At the PBEsol+DMFT at 600 K with a fixed double counting, paramagnetic level, WCoP (space group Pnma) (double counting: fixed, kelvin: 600) shows a DMFT-calculated electronic gap of the paramagnet of 0.0 eV, a mass enhancement m*/m from DFT+DMFT of 1.1, a linear specific-heat coefficient γ (DMFT, per f.u.) of 2.9 mJ/(mol K²), a maximum single-axis long-lived local moment of the paramagnetic phase from DMFT of 0.1 Bohr magnetons and a largest instantaneous local magnetic moment along one axis from DMFT of 1.36 Bohr magnetons. At the HSE06 hybrid DFT level, manganese(II) carbodiimide (MnCN2) (space group R-3m) shows a V/N of 11.7 Å3/atom. According to G₀W₀@r²SCAN, zinc(II) sulfate (ZnSO4) (space group I-4) has a smallest direct quasiparticle gap from G0W0 on top of r2SCAN of 9.03 eV and an energy difference between the lowest direct and fundamental quasiparticle gaps (G₀W₀, r²SCAN starting point) of 0.58 eV. At the DFT (PBE) level, Y2Mo3Al (space group P63/mmc) shows a net magnetization of 0.00 Bohr magnetons per atom. According to r²SCAN with spin-orbit coupling in second variation, NaMnWCl6 (space group P312) has a magnetocrystalline anisotropy constant K (r2SCAN) of 0.71 MJ/m³, a MCA energy per magnetic site at the r²SCAN level of 0.489 meV and an orbital magnetic moment of the most magnetic atom (r2SCAN) of 0.001 Bohr magnetons. At the r2SCAN meta-GGA level, VCuAl (space group Imma) shows a bulk modulus of 161 GPa. At the r2SCAN meta-GGA level, HfFe5 (space group F-43m) shows a net magnetization of 1.95 Bohr magnetons per atom. At the a learned potential, on a structure that the potential relaxed and DFT didn't level, Na2AlBO4 (space group Pc) shows a volume of the MLFF-optimized structure without DFT optimization of 10.31 Å3/atom, a MLFF formation energy E_form of the MLFF-optimised structure without DFT re-optimisation of -2.699 eV atom⁻¹ and an energy relative to competing phases from a machine-learning potential, on a geometry optimized with the potential but not with DFT of 48 meV atom⁻¹.